[rev-vdW-DF2] the reaction Co(CO)2(NO)* → Co(CO)2* + NO* on Co/Si-terminated CoSi2(110) (remark: this method missed its lab check): transition-state energy relative to the adsorbed reactant = 0.59 eV